Simulation summary

* TiCo2Ni (space group P4/mmm), neutral Ni vacancy, 32-atom cell: r²SCAN+rVV10 (remark: doubtful) density of states within about 0.4 eV of the Fermi level 0.509 states/eV per atom, spin polarisation near the Fermi level -77.55 %, net spin moment of the cell 14.24 μB, largest spin moment on one atom 1.396 μB
* Hf3S4Te2 (space group P3m1), Zr_Hf (site 2 of 3), 1-in-12 replacement: EV93 density of states within about 0.4 eV of the Fermi level 0.210 states/eV per atom
* SrNi4P2 (space group Cmmm): GGA-PBEsol elastic Debye temperature 339.5 K
* Nb3MoN4 (space group P-6m2), neutral Mo_Nb (site 2 of 2), 32-atom supercell, referenced to the pure elements: MS2 (remark: doubtful: it includes the strain energy of another functional's geometry) formation energy 2.05 eV
* Au4CuGa2 (space group Pbam), (010) slab, thickness t = 12.0 Å: GGA-PBEsol surface energy 1.16 J/m²
* Zr2AuB2 (space group Cmmm): r²SCAN volume 14.3 Å³ per atom
* Zr2AuZn (space group I4/mmm), In_Zn, 1-in-8 replacement: HSE substitution energy -0.37 eV
* Zr8Ni3Au (space group C222), Cu substituting for Ni (site 1 of 3), 1 in 9: GGA-PBEsol substitution energy 0.65 eV
* TiNb2Sb (space group P42/mmc), Sn_Sb, 1-in-8 replacement: r²SCAN substitution energy 0.49 eV
* Ti3GaC (space group C2/m), (110) surface, 11.8 Å film: HSE (remark: doubtful: it includes the strain energy of another functional's geometry) surface energy 2.59 J/m²
* Mg4Au2Ag3 (space group P-3m1), neutral V_Ag (14-fold site), supercell size: 36 atoms: r²SCAN density of states within about 0.4 eV of the Fermi level 0.268 states/eV per atom
* Ti3VTe8 (space group R-3m), neutral v_Ti, 24-atom supercell, referenced to the pure elements: rVV10 formation energy 3.08 eV